{"compound": "amorphous InGaZnO4 cooled from the melt at 270 K/ps", "system": "Zn atom (bonded to 4 O; 3.58 Å from the defect) at interstitial H (charge -1; as H on metal; nearest metals Zn at 1.6 Å, In at 2.1 Å, Ga at 2.3 Å, Ga at 2.9 Å and Ga at 3.0 Å)", "method": "LAK on r2SCAN geometries", "remark": "such values missed their lab check; a learned potential made the glass; usually not the lowest form at this charge", "electric quadrupole interaction constant C_Q(⁶⁷Zn) [MHz]": 19.5}
{"compound": "amorphous In-Ga-Zn oxide (In:Ga:Zn = 1:1:4)", "system": "Zn atom (bonded to 4 O; 3.80 Å from the defect) at an O vacancy holding one H (charge -1; as H on metal; the missing O was bonded to 1 Ga and 2 Zn; nearest metals Ga at 1.9 Å, Zn at 2.0 Å, Zn at 2.5 Å, Zn at 3.5 Å and Zn at 3.6 Å)", "method": "LAK on r2SCAN geometries", "remark": "such values missed their lab check; a learned potential made the glass; metals trap two of the electrons, and in HSE06 such forms are almost never as stable as charge +1; includes a lasting rearrangement of the glass", "electric quadrupole interaction constant C_Q(⁶⁷Zn) [MHz]": -22.6}
{"compound": "amorphous In-Zn oxide (In:Zn = 2:1)", "system": "Zn atom (bonded to 4 O; to 5 O without the defect; 3.92 Å from the defect) at an O vacancy (charge +2; the missing O was bonded to 3 In; nearest metals In at 2.1 Å, In at 2.6 Å, In at 3.4 Å, In at 3.5 Å and In at 3.5 Å)", "method": "HSE06 on r2SCAN geometries", "remark": "such values missed their lab check; a learned potential made the glass", "electric quadrupole interaction constant C_Q(⁶⁷Zn) [MHz]": 15.2}
{"compound": "In-Zn-O in the amorphous phase (In:Zn at. ratio 1:3)", "system": "Zn atom (with a share of the trapped electrons; neighbours O at 1.96, 2.02 and 2.13 Å; nearest metal Zn at 2.54 Å; 1.44 Å from the defect) at an O vacancy (charge 0; the missing O was bonded to 1 In and 3 Zn; nearest metals Zn at 1.4 Å, Zn at 1.8 Å, In at 2.0 Å, Zn at 2.5 Å and Zn at 3.1 Å)", "method": "HSE06 on r2SCAN geometries", "remark": "such values missed their lab check; a learned potential made the glass; the structure isn't a minimum in HSE06", "electric quadrupole interaction constant C_Q(⁶⁷Zn) [MHz]": 14.8, "EFG tensor asymmetry": 0.87}
{"compound": "amorphous indium gallium zinc oxide with an atomic ratio of In:Ga:Zn = 2:1:1", "system": "Zn atom (bonded to 4 O; 2.44 Å from the defect) at interstitial H (charge -1; as a hydroxyl; nearest metals Zn at 2.4 Å, Zn at 2.5 Å, In at 2.6 Å, In at 2.8 Å and In at 3.0 Å)", "method": "LAK on r2SCAN geometries", "remark": "such values missed their lab check; a learned potential made the glass; metals trap two of the electrons, and in HSE06 such forms are almost never as stable as charge +1", "electric quadrupole interaction constant C_Q(⁶⁷Zn) [MHz]": 18.7}
{"compound": "amorphous indium gallium zinc oxide with an atomic ratio of In:Ga:Zn = 1:1:2", "system": "Zn atom (bonded to 5 O; 2.86 Å from the defect) at an O vacancy holding two H (charge 0; as two H on metals; the missing O was bonded to 2 In and 2 Zn; nearest metals Zn at 1.8 Å, In at 2.2 Å, In at 2.4 Å, Zn at 3.0 Å and Ga at 3.4 Å)", "method": "r2SCAN meta-GGA", "remark": "such values missed their lab check; a learned potential made the glass", "electric quadrupole interaction constant C_Q(⁶⁷Zn) [MHz]": 19.3, "EFG tensor asymmetry": 0.16}